Calculated properties

Q: What does DFT (r2SCAN) give for SrAu2Si2 in I4/mmm (on the lattice of LaAu2Si2)?
A: The average nearest-neighbor distance is 2.645 Å and the mean distance between the strontium site and the 16 closest atoms is 3.339 Å.

Q: What does rev-vdW-DF2 give for BaCa2P2 in P-3m1 (+1.5% uniaxial strain along [11-20])?
A: The calculated min. direct gap is 1.475 eV.

Task: estimate the hybrid DFT (HSE06) result for Sc2ZrAlC in P4/mmm, no. 123.
Answer: calculated energy band gap 0.00 eV

Q: What does DFT (r2SCAN) give for Pb4SnSTe4 in R-3m, no. 166 ((10-10) in-plane biaxial strain of +2%, no out-of-plane cell relaxation) (remark: without LO-TO splitting)?
A: The maximum zone-center phonon frequency (no LO-TO splitting) is 177 1/cm.

Task: estimate the DFT (r2SCAN) result for L10 PtMn (uniaxial [001] strain of -0.8%).
Answer: energy relative to the unstrained structure 0.421 meV atom⁻¹ and uniaxial normal stress (compression negative) -0.955 GPa

Q: What does MACE-MPA-0 (machine-learned potential) give for MgCdZn2O4 in R3m, no. 160?
A: The volume per atom is 13.4 Å^3/atom.

Task: estimate the DFT-PBEsol result for BaMg2O3 in Immm, no. 71 ((100) in-plane biaxial strain of +1.6%, no out-of-plane cell relaxation).
Answer: energy relative to the unstrained structure 4.908 meV atom⁻¹ and average in-plane normal stress (+ tensile, − compressive) 3.947 GPa

Task: estimate the DFT-PBEsol result for Ru2RhAl3 in Cmmm, no. 65.
Answer: lowest zone-center optical phonon frequency (negative if imaginary) 125.7 1/cm

Task: estimate the hybrid DFT (HSE06) result for Fe3GaPb2 in P6/mmm, no. 191.
Answer: volume per atom 19.7 Å^3/atom

Q: What does PBE0 give for alpha-V2O5 in Pmmn (-0.5% biaxial strain in the (001) plane)?
A: The calculated energy band gap is 4.24 eV.
As measured, unstrained V2O5 (Pmmn) has a band gap of 2.4 eV.

Q: What does hybrid DFT (HSE06) give for SrO3 in Aea2?
A: The volume per atom is 14.5 Å^3/atom.

Q: What does PET-MAD-S 1.6 (machine-learned potential) give for AuCu2In in P4/mmm, no. 123?
A: The volume per atom is 15.4 Å^3/atom.